We ran r²SCAN+rVV10 on the reaction N2H4(g) → N2H3* + H* (dissociative adsorption; N2H3 goes to the Ga adatom and H to the N rest atom) at an adatom and the nearest rest atom (bare Ga and bare N) on Ga-adatom-stabilized clean GaN(000$\bar{1}$)-(2×2) surface (1.05 nm² slab cell) and found that its N–Ga distance for the bond formed in the reaction, in the product is 1.85 Å and its H–N distance for the bond formed in the reaction, in the product is 1.02 Å.